HgZn3Se3Te (R3m) was studied in HSE06, where its me* equals 0.09 m0.
Al2CO (R-3m, no. 166) (under 6 GPa pressure) was studied in PBEsol, where its lowest Γ-point phonon frequency excluding acoustic modes (imaginary reported as negative) equals 147.9 cm^-1, its Tr(κL)/3 at 300 K equals 21.18 W/mK, its lattice thermal conductivity perpendicular to the c axis at 300 K equals 22.20 W/mK and its isotropic average of the lattice thermal conductivity tensor at 300 K in the absence of isotopic disorder equals 21.20 W/mK.